First-principles data

Q: What does PBEsol give for Ti$_{2}$FeIr$_{2}$PdTl$_{2}$ (P$\bar{4}$m2)?
A: The bulk modulus is 195 GPa.

Q: What does HSE06 give for DyFe3B2 (P6/mmm) (remark: doubtful: a reported test of magnetic order or of stability may not show what is said of it)?
A: The magnetic moment is 1.90 μB per atom.